DFT results

DFT-r2SCAN predicts that BaYCuFeO5 (space group P4/nmm, No. 129) has a magnetic moment per atom of 0.00 μB/atom. DFT-HSE06 predicts that Ca3Sm2Tc3O12 (space group P-1, No. 2) (remark: 4f moments left out) has a magnetic moment per atom of 0.15 μB/atom. DFT-PBEsol predicts that SrCaNb2O6 (space group R3) (remark: the magnetic order is undecided) has a magnetic moment per atom of 0.20 μB/atom. DFT-r2SCAN gives Cs12Ag6F19 (space group P-1, No. 2) (remark: the magnetic order is undecided) a magnetic moment per atom of 0.03 μB/atom. DFT-PBE gives Ti3Rh5 (space group Pbam, No. 55) a magnetic moment per atom of 0.00 μB/atom. r2SCAN+rVV10 gives Ti2TaTc (space group P4mm, No. 99) a magnetic moment per atom of 0.34 μB/atom. r2SCAN+rVV10 predicts that LuSbTe (space group P4/nmm) has a magnetic moment per atom of 0.00 μB/atom. DFT-r2SCAN predicts that RbKNb2O6 (space group P4mm, No. 99) has a magnetic moment per atom of 0.00 μB/atom. r2SCAN+rVV10 gives KNaCrCl4 (space group P21, No. 4) a magnetic moment per atom of 0.00 μB/atom. DFT-PBE gives AgCrP2Se6 (space group Fdd2, No. 43) a magnetic moment per atom of 0.30 μB/atom. r2SCAN+U gives CrTiF6 (space group I4/mmm, No. 139) a magnetic moment per atom of 0.00 μB/atom. DFT-r2SCAN gives LiIr2O6 (space group C2/c, No. 15) a magnetic moment per atom of 0.11 μB/atom.